Calculated properties

SrSe₃ [P-42₁m], neutral vacancy on the Se sublattice, Wyckoff position 4e at (0.2, 0.7, 0.49), Se-rich limit
functional: r2SCAN+rVV10
unrelaxed E_form: 1.32 eV
change in total magnetic moment: 0.0 μ_B